{"compound": "SrCu₂O₃", "space_group": "I4₁/amd", "method": "r2SCAN+U", "incompressibility [GPa]": 108}
{"compound": "Co₂Pd₇Te₆", "space_group": "C2", "method": "DFT-r2SCAN", "incompressibility [GPa]": 80}